First-principles data

Q: What does HSE06 give for V_O in amorphous In-Sc-O (In:Sc = 5:1 at. ratio) (average over 5 sites, each O site surrounded by 3 In + 1 Sc) (remark: a learned potential made the glass; not checked against measurements; the RPA puts such levels lower in energy; leaves out sites that trap nothing; at some sites another trap is over 1 eV lower)?
A: The E_CBM − ε(+2/0), with any energy-lowering hop made in each charge state is -0.76 eV.

Q: What does HSE06 give for a Si substitutional on Ga complexed with a N substitutional on P in gallium phosphide (most favourable atomic arrangement for each defect charge) (remark: not checked against measurements)?
A: The relaxation volume ΔV_rel of the 0 charge state is -24.5 Å³, the slope of the defect formation energy versus biaxial strain in the (001) plane (tensile positive) for charge state 0 is 153 meV/%, the rate of change of the formation energy with uniaxial-stress tensile strain along [110], q = 0, lowest value over orientations is 74 meV/% and the strain sensitivity of the defect formation energy under [110] uniaxial tensile stress, signed maximum over orientations (q = 0) is 76 meV/%.

Q: What does r²SCAN+rVV10 with HSE06 band edges give for Y on Bi's site in rhombohedral Bi2Se3 (R-3m) (with the pure elements as reservoirs) (remark: not checked against measurements)?
A: The defect formation energy with E_F halfway between the VBM and CBM is -4.22 eV and the defect charge state q (E_F at midgap) is 0.00 e.

Task: estimate the r²SCAN+rVV10//rev-vdW-DF2 result for SiH₂Cl₂(ad) → SiHCl₂(ad) + H(ad) on Co/Si-terminated CoSi(100) precovered with 13.7 × 10¹⁴ Si atoms/cm² (surface cell area 1.17 nm²) (remark: not checked against measurements; the slab's lower magnetic state isn't used).
Answer: reaction energy with each species adsorbed separately -1.03 eV